Calculated properties

According to HISS, a Si dangling bond (backed by three Si, a centre of the Pb family) near the interface of SiO2 on Si(110) (0.9 Å into the Si from interface 1, total charge 0, reaction: Si• + HF → Si-F + H) (remark: one path at one site in one model; not checked against measurements) has a reaction energy referenced to isolated reactants, with the products fully separated of 0.23 eV.
At the HSE06 level, Ti_W point defect in suspended monolayer 2H-WTe₂ (remark: not checked against measurements) shows a formation energy for charge state q = 0, with μ_Ti from hexagonal close-packed Ti and μ_W from body-centered cubic W of -1.15 eV.